Computed values

Calculations on O diffusion into the Al/Ir-terminated IrAl(110) surface (O coverage 2.0 atoms/nm², from the most stable surface site to the most stable subsurface site up to 2.15 Å deep) with rev-vdW-DF2 (remark: not checked against measurements) yield an overall energy barrier without zero-point correction of 3.54 eV, a shift in activation energy due to zero-point vibrations of -0.02 eV and a kinetic prefactor (300 °C) of 8.4e+12 s⁻¹. Calculations on the gas-phase reaction Sn(acac)2 → Sn(acac) + acac (acac: acetylacetonato) with a collision-limit estimate on ωB97M(2)//PBE0-D3(BJ) (remark: not checked against measurements) yield a log10(k∞,max/s⁻¹) at 200 °C of -18.6, a log10(k∞,max/s⁻¹) at 300 °C of -11.7 and a log10(k∞,max/s⁻¹) at 400 °C of -6.9. Calculations on oxygen interstitial (O_i) in amorphous Ga-Zn oxide with Ga:Zn = 2:1 (charge 0, as a peroxide ion, with O bonded to Ga at 1.89 Å, Zn at 2.10 Å, and O bonded to Ga at 1.95 Å, Zn at 2.16 Å, Zn at 2.22 Å) with r2SCAN (remark: a learned potential made the glass) yield a length of the O-O bond of 1.503 Å, a harmonic wavenumber of the highest localised defect vibration (host immobilised) of 867 cm-1 and a mean QTAIM charge of those O atoms of -0.71 e. Calculations on a single Mo adatom on two layers of pseudomorphic Pd on Mo(110) with r2SCAN+rVV10 (remark: a lower site may have been missed; the adatom is metastable, as it's lower once it enters or rearranges the surface; the adatom is partly embedded, or the surface buckles under it; the added element's arrangement is assumed) yield an exchange-reaction energy with a surface atom of -0.694 eV.